DFT results

Mo$_3$Al$_8$ (space group C2/m, monoclinic) was studied in LAK (remark: not checked against measurements; it has a gap in HSE06, so may be no metal), where its ballistic-limit conductance per cross-sectional area, current crossing the (001) plane equals 0.0165 ×10¹⁵ S/m², its ballistic-limit conductance per cross-sectional area, current crossing the (100) plane equals 0.0176 ×10¹⁵ S/m², its ballistic-limit conductance per cross-sectional area, current crossing the (010) plane equals 0.0117 ×10¹⁵ S/m², its ballistic-limit conductance per cross-sectional area, current crossing the (110) plane equals 0.0127 ×10¹⁵ S/m², its ballistic-limit conductance per cross-sectional area, current crossing the (101) plane equals 0.0176 ×10¹⁵ S/m² and its ballistic-limit conductance per cross-sectional area, current crossing the (011) plane equals 0.0125 ×10¹⁵ S/m².
gaseous LaCl2(SMe)⁻ (doublet, anion of: dichloro(methanethiolato)lanthanum) was studied in ωB97X-D3(BJ), where its charge on the La atom from Hirshfeld population analysis (HPA) equals 0.23 e, its per-atom Cl Hirshfeld charge equals -0.42 e, its Hirshfeld charge on the methanethiolato ligand equals -0.38 e, its La Hirshfeld spin population equals 0.92, its per-atom Cl Hirshfeld spin population equals 0.01 and its Hirshfeld spin population on the methanethiolato ligand equals 0.05.